First-principles data

LuMn6FeO12 in C2/m
functional: DFT-r2SCAN
magnetic moment per atom: 1.36 μ_B/atom

KIrSe2 in R-3m
functional: DFT-PBEsol
remark: doubtful
average high-frequency dielectric constant: 10.81
zero-frequency electronic refractive index (directional average): 3.288

C18H4F4N4S4 in P-1, 2 GPa
functional: rVV10
remark: doubtful: the cell isn't fully relaxed
orientationally averaged effective hole mass (harmonic average): 0.564 m_e

Y4PtAl3 in Pmm2, -1.5% equibiaxial strain in (010)
functional: DFT-r2SCAN
longest center-to-vertex distance in the Al coordination polyhedron: 3.080 Å
strain perpendicular to the (010) plane: 1.362 %

Mg2Hg4Se5S in P1
functional: DFT (LDA)
remark: doubtful: it includes the strain energy of another functional's geometry
formation energy: -0.54 eV/atom

rhenium ditelluride in P-6m2, at the lattice parameters of WTe2
functional: rev-vdW-DF2
density of states within about 0.4 eV of the Fermi energy: 0.869 states/eV per atom
spin polarization ratio near the Fermi energy: 19.43 %

La2Pd2AlInGa4 in Pmm2
functional: DFT-r2SCAN
bulk elastic modulus: 87 GPa

Pd8TeS in P-4
functional: optB88-vdW
density of states within about 0.2 eV of the Fermi energy: 0.486 states/eV per atom

SbAl4BAs6 in P3m1
functional: PET-MAD-S 1.6 (machine-learned potential)
C11: 108.4 GPa
C12: 41.18 GPa
C13: 35.56 GPa
C33: 119.5 GPa
C44: -20.29 GPa

Mg3Y2CuAu in C2, ordered, space group Amm2
functional: DFT-r2SCAN
density of states within about 0.4 eV of the Fermi energy: 0.593 states/eV per atom

SnSbAs2 in R3m
functional: rVV10
C44: -8.86 GPa

Cr3Pt13 in Amm2, on the lattice of Cr3Ir13
functional: HISS
density of states within about 0.4 eV of the Fermi energy: 0.556 states/eV per atom
spin polarization ratio near the Fermi energy: 29.51 %
highest spin magnetic moment among all atomic sites: 3.346 μ_B